First-principles data

monoclinic hafnium(IV) oxide (P21/c, No. 14), La-vacancy pair (La_Hf–V_O), on the O site with 3 Hf neighbours at a mean 2.08 Å, net spin 0 μB at charge +1 and 1 μB at charge 0 by DD-r²SCAN (remark: the host also self-traps holes; such values missed their lab check) => vertical emission energy for radiative hole capture at charge state 0 3.10 eV, optical ionization energy (vertical) for hole detrapping from charge +1 5.69 eV